First-principles data

* β-trisilicon tetranitride, aluminum-for-silicon substitution, charge 0, spin 1/2, about Cs symmetry, nucleus: Si with 4 N at 1.72 to 1.74 Å, 4.31 Å from the atom with the most spin, mean of 2 alike: HSE06 (remark: the isotropic part lacks core polarization) smallest-magnitude principal value of the ²⁹Si hyperfine tensor 0.96 MHz, ²⁹Si hyperfine parameter A_2 (principal values ordered by magnitude) 1.37 MHz, largest-magnitude principal component of A(²⁹Si) 1.47 MHz
* Si (elemental silicon), substitutional cadmium, charge -1, spin 1/2, about Cs symmetry, nucleus: Si with 4 Si at 2.35 to 2.36 Å, 6.07 Å from the atom with the most spin, mean of 2 alike: HSE06 (remark: sensitive to the k-mesh; the isotropic part lacks core polarization) smallest-magnitude principal value of the ²⁹Si hyperfine tensor -6.89 MHz, ²⁹Si hyperfine parameter A_2 (principal values ordered by magnitude) -7.37 MHz, largest-magnitude principal component of A(²⁹Si) -17.3 MHz
* 4H-carborundum in #186, nitrogen–oxygen complex (N(i)–O(i)), 4H polytype, charge 0, spin 1/2, about Cs symmetry, nucleus: Si with 1 O at 1.81 Å, 1 N at 1.83 Å and 3 C at 1.88 to 1.92 Å, 1.83 Å from the atom with the most spin: HSE06 (remark: this charge is never the stable one; the isotropic part lacks core polarization) smallest-magnitude principal value of the ²⁹Si hyperfine tensor 19.5 MHz, ²⁹Si hyperfine parameter A_2 (principal values ordered by magnitude) 19.8 MHz, largest-magnitude principal component of A(²⁹Si) 22.3 MHz